First-principles data

We ran r²SCAN+rVV10 on a-Zr0.48Ta0.42Hf0.1O2.21 (remark: a learned potential made the glass; this method failed its lab check; its conductivities tend to be low) and found that its thermal conductivity at 600 K from Allen-Feldman theory is 1.05 W m-1 K-1.

We ran r2SCAN on a-Si–B–N–H (29 at.% Si, 34 at.% B, 21 at.% N and 16 at.% H, mass density 2.310 g cm⁻³) (remark: a learned potential made the glass) and found that its static dielectric constant is 11.404.

We ran r²SCAN+rVV10 on a-Ti0.56Al0.44O1.78 (remark: a learned potential made the glass) and found that its average Z*(Al) is 3.17 e, its average Z*(O) is -2.26 e and its average Z*(Ti) is 4.71 e.

We ran r²SCAN+rVV10 on a-Sn0.73Al0.27O1.865 (remark: a learned potential made the glass; this method failed its lab check; its conductivities tend to be low) and found that its Allen-Feldman thermal conductivity at 300 K is 0.860 W m-1 K-1 and its thermal diffusivity coefficient at 300 K is 0.346 mm²/s.

We ran r2SCAN on C on O's site in amorphous HfO2 (mean over sites, Fermi level at the valence band's top, against graphite and O2 molecules) (remark: the same calculation in HSE06 failed its lab check; a learned potential made the glass) and found that its formation energy for q = +2 is 3.69 eV, its formation energy for q = +1 is 5.74 eV, its formation energy for q = 0 is 8.02 eV, its formation energy for q = -1 is 10.56 eV and its formation energy for q = -2 is 13.04 eV.

When amorphous Si70Al30 oxynitride with 32% N is calculated with r²SCAN+rVV10 (remark: a learned potential made the glass), the average Z*(Al) is 2.73 e, the average Z*(N) is -2.15 e, the average Z*(O) is -1.83 e and the average Z*(Si) is 3.22 e.

We ran r²SCAN+rVV10 on a-B0.48Al0.29P0.14Si0.09O1.685 (remark: a learned potential made the glass) and found that its harmonic specific heat at 500 K is 1.08 kJ/(kg K) and its harmonic specific heat at 600 K is 1.16 kJ/(kg K).

When a-SiMgOxNy (Si:Mg = 81:19, O:N = 91:9) is calculated with r²SCAN+rVV10 (remark: a learned potential made the glass), the harmonic specific heat at 100 K is 0.260 kJ/(kg K), the harmonic specific heat at 150 K is 0.419 kJ/(kg K), the harmonic specific heat at 200 K is 0.553 kJ/(kg K), the harmonic specific heat at 250 K is 0.664 kJ/(kg K), the harmonic specific heat at 300 K is 0.756 kJ/(kg K) and the harmonic specific heat at 400 K is 0.894 kJ/(kg K).

We ran r²SCAN+rVV10 on amorphous Zr0.51Ti0.39Hf0.1Ox (remark: a learned potential made the glass; this method failed its lab check; its conductivities tend to be low) and found that its Allen-Feldman thermal conductivity at 300 K is 1.03 W m-1 K-1 and its thermal diffusivity coefficient at 300 K is 0.400 mm²/s.

When a-La0.49Al0.23Zr0.16Sc0.12O1.58 is calculated with r²SCAN+rVV10 (remark: a learned potential made the glass), the harmonic specific heat at 100 K is 0.184 kJ/(kg K), the harmonic specific heat at 150 K is 0.273 kJ/(kg K), the harmonic specific heat at 200 K is 0.339 kJ/(kg K), the harmonic specific heat at 250 K is 0.386 kJ/(kg K), the harmonic specific heat at 300 K is 0.420 kJ/(kg K) and the harmonic specific heat at 400 K is 0.463 kJ/(kg K).

We ran r²SCAN+rVV10 on a-Se0.6As0.2Te0.2 (remark: a learned potential made the glass; this method failed its lab check; its conductivities tend to be low) and found that its Allen-Feldman thermal conductivity at 300 K is 0.143 W m-1 K-1 and its thermal diffusivity coefficient at 300 K is 0.111 mm²/s.

We ran r²SCAN+rVV10 on a-S76Sb24 (remark: a learned potential made the glass; this method failed its lab check; its conductivities tend to be low) and found that its thermal conductivity at 100 K from Allen-Feldman theory is 0.150 W m-1 K-1, its thermal conductivity at 150 K from Allen-Feldman theory is 0.163 W m-1 K-1, its thermal conductivity at 200 K from Allen-Feldman theory is 0.170 W m-1 K-1, its thermal conductivity at 250 K from Allen-Feldman theory is 0.173 W m-1 K-1, its thermal conductivity at 400 K from Allen-Feldman theory is 0.177 W m-1 K-1 and its thermal conductivity at 500 K from Allen-Feldman theory is 0.178 W m-1 K-1.